crystal	symmetry	method	ρ [g/cm³]	energy relative to competing phases [meV atom⁻¹]	cohesive energy [eV per atom]	D(EF) [per eV per atom]
tetragonal AlGe2Zr2	No. 127	DFT-r2SCAN	6.45	142	5.14	0.53